First-principles data

[SevenNet-0 (machine-learned potential)] CsLaTe2 [P63/mmc], neutral Te interstitial, 32-atom cell, from the pure elements: formation energy = 0.87 eV